crystal & symmetry & case & functional & remark & surface energy γ [J/m^2] \\
\hline
rhombohedral Ca$_2$Au$_{10}$Bi$_3$ & R3m, rhombohedral & (01$\bar{1}$5) facet & r2SCAN+rVV10 & - & 0.96 \\
tsumoite (bismuth monotelluride) & - & (0001) facet & GGA-PBEsol & - & 0.09 \\
GaGe3C3N & Pm & (013) surface & r²SCAN & - & 2.25 \\
orthorhombic sodium tantalum oxide & Pnma, orthorhombic & (010) facet & r²SCAN & may be polar & 1.79 \\
monoclinic Ca$_3$PbTi$_4$O$_{12}$ & Pm, monoclinic & (100) facet & r2SCAN+rVV10 & - & 1.28 \\
WNi6Al & P4/mmm & (113) surface, no spin & r²SCAN & - & 2.42 \\
cubic CuInAl$_4$S$_8$ & F$\bar{4}$3m, cubic & (100) facet & r²SCAN & may be polar & 0.44 \\
CsHg3Bi & I4mm & (110) surface & r2SCAN+rVV10 & perhaps lowered by a distortion & 0.38 \\
orthorhombic Ti$_5$As$_3$ & Pnma, orthorhombic & (100) facet & r²SCAN & - & 1.52 \\
hexagonal dicobalt germanide & P6$_3$/mmc, hexagonal & (10$\bar{1}$2) facet & r²SCAN & perhaps lowered by a distortion & 1.40 \\
monoclinic V$_2$WO$_8$ & Cm, monoclinic & (20$\bar{1}$) facet & r²SCAN & may be polar & 0.71 \\
rhombohedral K$_4$ZnBi$_2$ & R$\bar{3}$m, rhombohedral & (10$\bar{1}$7) facet & r2SCAN+rVV10 & - & 0.27 \\
orthorhombic Sc$_5$Ga$_2$O$_2$ & Imma, orthorhombic & (101) facet & r²SCAN & - & 1.17 \\
orthorhombic Y$_3$Te$_2$ & Pnma, orthorhombic & (100) facet & r²SCAN & - & 0.74 \\
Pr12MgNi6 & Im-3 & (100) surface, no spin & r²SCAN & - & 0.98 \\
orthorhombic Zr$_3$O & Cmmm, orthorhombic & (130) facet & r²SCAN & - & 1.91 \\
rhombohedral Sc$_2$PS & R$\bar{3}$m, rhombohedral & (10$\bar{1}$4) facet & r²SCAN & - & 0.75 \\
K2ThS3 & C2/m & (001) surface & r2SCAN+rVV10 & - & 0.57 \\
monoclinic Ti$_4$CN & P2$_1$/c, monoclinic & (11$\bar{1}$) facet & r²SCAN & - & 2.64 \\
Cs2In7Sb & P-4m2 & (100) surface & r2SCAN+rVV10 & - & 0.49 \\
Sc4SiN3 & P63/mmc & (10-12) surface & r²SCAN & - & 1.86 \\
Tb3GaO6 & Cmc21 & (131) surface & r²SCAN & - & 1.42 \\
tetragonal Mn$_4$FeAl$_5$ & P4/mmm, tetragonal & (110) facet & r²SCAN & - & 1.75 \\
antiperovskite Er$_3$TlC & - & (100) facet & GGA-PBEsol & - & 1.31 \\